Computed values

hexagonal MoSe₆Te₂W₃ (P-6m2, hexagonal) by DFT (r2SCAN) → theoretical electronic band gap 0.22 eV
rhombohedral AlGa₂InO₆ (R3, rhombohedral), under an applied pressure of 6 GPa by PBE0@PBE → theoretical electronic band gap 5.29 eV
monoclinic O₆ThZr₂ (C2/m, monoclinic), lattice parameters set to ThTi₂O₆ values by hybrid DFT (HSE06) → theoretical electronic band gap 5.86 eV
face-centered cubic Be by DFT (r2SCAN) → theoretical electronic band gap 0.00 eV [experimental value: Be (P63/mmc): band gap 0 eV (a metal, no gap)]
hexagonal Al₂SSe (P-6m2, hexagonal), under biaxial strain of -2.4% in the (0001) plane by HSE06@PBE → theoretical electronic band gap 2.15 eV
orthorhombic Ge₂HfTi (Pmma, orthorhombic), uniaxially strained by -3.6% along [001], zero transverse strain by TPSS → theoretical electronic band gap 0.00 eV
monoclinic GeHfN₈Si₂Sn₂ (Pm, monoclinic), under biaxial strain of -0.8% in the (001) plane by DFT-LDA → theoretical electronic band gap 1.61 eV
Zr2N2O (I4/mmm), at 1.5 GPa by DFT (PBE) → theoretical electronic band gap 1.62 eV
tetragonal BaO₃Ti (P4mm, tetragonal), ε_biax = +1.6% in the (110) plane, all other strains zero by PBEsol0 → theoretical electronic band gap 3.89 eV [experimental value: unstrained BaO3Ti (perovskite, P4mm): band gap 3.3 eV (approximate)]
In2O3 (P3121) by PBE0@PBE → theoretical electronic band gap 2.10 eV [experimental value: In2O3 (bixbyite, Ia-3): band gap 2.9 eV (direct)]
trigonal O₈PbSiTi₂ (P3m1, trigonal), under an applied pressure of 3 GPa by DFT (r2SCAN) → theoretical electronic band gap 2.49 eV
tetragonal HfO₄Zr (P-4m2, tetragonal), ε_biax = +2% in the (001) plane, all other strains zero by HSE06@PBE → theoretical electronic band gap 5.92 eV